Computed values

## TiCu₂CaS₄ (I222), at p = 3 GPa
DFT (PBEsol) results
reflectance at 589 nm: 32.91 %
refractive index at 589 nm: 3.311
extinction coefficient at 589 nm: 1.076
refractive index at 193 nm: 1.613
extinction coefficient at 193 nm: 1.586

## Y₂MgTe₄ (R-3m)
optB88-vdW results
energy of formation: -1.32 eV/atom

## Pb₂BiScBa₂O₉ (Cmmm)
optB88-vdW results
mean electron mass: 0.46 m_e

## HfTi3C2Se2 (P3m1)
DFT (PBEsol) results
volume: 13.7 Å³/atom

## Zr₅Si₄ (R-3m), ε_biax = +1.5% in the (0001) plane
DFT (PBEsol) results
remark: doubtful
energy relative to the unstrained cell: 2.223 meV/atom

## Ti6Nb3FeRu2 (Cmmm), -4.5% uniaxial strain along [100], other dimensions held
HSE06 hybrid DFT results
density of states within about 0.4 eV of the Fermi level: 0.531 states/eV per atom
energy relative to the unstrained cell: 28.25 meV/atom
uniaxial stress, positive in tension: -13.51 GPa

## Al₄Fe₃Mn (P4/mmm)
optPBE-vdW results
volume: 12.2 Å³/atom

## GeSnTe₄ (Cmc2₁)
r2SCAN+rVV10 results
density of states within about 0.4 eV of the Fermi level: 0.335 states/eV per atom

## SnGeSe₂ (Pmn2₁), under uniaxial strain of -0.5% in the [100] direction
r2SCAN+rVV10 results
volume: 25.4 Å³/atom

## SrYMg4Pt2 (Amm2)
BEEF-vdW results
theoretical band gap: 0.00 eV

## C₂HCl₅ (Pnma), under uniaxial strain of +1.6% in the [001] direction
rVV10 results
hole mass (harmonic mean over directions): 3.202 m_e
energy relative to the unstrained cell: 0.122 meV/atom
uniaxial stress, positive in tension: 0.138 GPa

## Nb3TaO8 (Pmmm)
rSCAN results
density of states within about 0.4 eV of the Fermi level: 0.418 states/eV per atom